Simulation summary

DFT-LDA gives InAg₂O₄ [I4₁/a] (remark: doubtful: it includes the strain energy of another functional's geometry) a formation energy of -0.77 eV/atom.
HSE06 hybrid DFT gives In₂Zn₂NiPdTi₂ [P4̄m2] a formation energy of -0.32 eV/atom.
DFT-LDA predicts that Mn₂Cd₂SeTe₃ [P3m1] (remark: not the ground state; doubtful: it includes the strain energy of another functional's geometry) has a formation energy of 0.01 eV/atom.
r2SCAN meta-GGA predicts that Ru₂VTiN₂ [Imm2] has a formation energy of -0.60 eV/atom.
r2SCAN meta-GGA gives CsCd4As3 [P4/mmm] a formation energy of -0.36 eV/atom.
r2SCAN meta-GGA gives CaAg₂O₄ [I4₁/a] a formation energy of -1.11 eV/atom.
r2SCAN meta-GGA predicts that Al₂PtTi [Fm3̄m] has a formation energy of -0.74 eV/atom.
PET-OMAD-S (machine-learned potential) gives Zn₂Mg₃Ca₃ [P6̄2m] a formation energy of -0.12 eV/atom.
r2SCAN meta-GGA predicts that In₂Ir [P4/mmm] has a formation energy of -0.21 eV/atom.
DFT-LDA gives Ir₅Co₃Nb₄ [P2/m] (remark: doubtful: it includes the strain energy of another functional's geometry) a formation energy of -0.29 eV/atom.
r2SCAN meta-GGA predicts that Hg₃MgSe₂Te₂ [Cmm2] has a formation energy of -0.46 eV/atom.
r²SCAN+SOC predicts that In₂AlNb₆C₃ [Cm] (remark: doubtful: it includes the strain energy of another functional's geometry) has a formation energy of -0.57 eV/atom.